Simulation summary

Compound & Symmetry & System & Method & Result \\
\hline
Ag1 Ba1 Bi1 Te3 & P2$_{1}$/m, no. 11 & - & HSE06 & shortest distance between two atoms 2.893 Å \\
AgPtAu2Al4 & P21 & - & PET-OMat-S (machine-learned potential) & elastic Debye temperature 247.0 K \\
Au2 Ca1 Si2 & I4/mmm, no. 139 & (100) facet, t$_{film}$ = 6.5 Å & HSE12+SOC & calculated band gap 0.00 eV \\
beta-zirconium(IV) molybdate & - & Sc atom occupying a Zr lattice site (Sc$_{Zr}$), on 1 of 4 sublattice sites & r2SCAN & substitution energy 3.12 eV \\
Ag14 Au1 Bi1 & Amm2, no. 38 & - & HSE06 & density of states within about 0.4 eV of the Fermi level 0.260 states/eV per atom \\
MnSe (manganese monoselenide) & I$\bar{4}$m2, no. 119 & neutral interstitial Se (Se$_{i}$), 32 atoms/cell & LDA & net spin moment of the cell 0.000 μB; largest spin moment on one atom 4.453 μB \\
Fe7 Rh1 & Im$\bar{3}$m, no. 229 & Mn atom occupying a Rh lattice site (Mn$_{Rh}$), on 1 of 4 sublattice sites & PBEsol & lattice constant a 5.663 Å; mean distance from the doped site to its 8 nearest neighbours 2.401 Å; change in volume per atom -1.868 % \\
Ga2 Rh2 Sr1 & Fddd, no. 70 & (010) facet, t$_{film}$ = 10.5 Å & r2SCAN & surface energy 1.47 J/m² \\